First-principles data

Compound & Functional & N-type doping limit below the conduction-band bottom [eV] & P-type doping limit above the valence-band top [eV] \\
\hline
beta-SnB4O7 & the study of doping limits (r2SCAN, against HSE06's band edges) & 2.30 & 0.71 \\